DFT results

| Formula | Symmetry | System | Method | Remark | Result |
|---|---|---|---|---|---|
| Pt2AlO6 | No. 136 | - | DFT (r2SCAN) | - | density 9.32 g/cm³; energy above competing phases -19 meV/atom; cohesive energy 4.91 eV/atom; states at Fermi level 0.37 per eV per atom |
| Ba6Ni5O15 | R32 | temperature: 300 | r²SCAN+U | without scattering by spins | lattice thermal conductivity in its best direction at 300 K by the Boltzmann equation in r2SCAN+U 2.58 W/(m K); mean lattice thermal conductivity with one isotope of each element at 300 K by the Boltzmann equation in r2SCAN+U 2.15 W/(m K); lattice thermal conductivity along a at 300 K by the Boltzmann equation in r2SCAN+U 1.93 W/(m K); lattice thermal conductivity along b at 300 K by the Boltzmann equation in r2SCAN+U 1.93 W/(m K); lattice thermal conductivity along c at 300 K by the Boltzmann equation in r2SCAN+U 2.58 W/(m K) |
| ordered AgCu2TaTe0.5Se3.5 | No. 6 | - | r²SCAN+rVV10 | - | bulk modulus 34 GPa |
| CdSb2Se2S2 | C2/m | (10-2) surface | r²SCAN+D4 | - | surface energy 0.31 J/m2 |
| ZrTa2N | No. 129 | - | DFT (r2SCAN) | - | shear modulus 81 GPa; Young's modulus 216 GPa |
| GaSi2Se | No. 164 | - | hybrid DFT (HSE06) | - | calculated band gap 1.43 eV |
| Ba3Sr2In2Se6 | No. 166 | - | HSEsol | - | net magnetic moment 0.00 μB/atom |
| Ti5C4O | No. 87 | spin-orbit: if heavy | phonons alone in r²SCAN, at 300 K | - | phonon-limited resistivity at 300 K 16.18 μΩ cm; mean free path of electrons at 300 K in r2SCAN, with any correction for spin-orbit coupling 8.4 nm |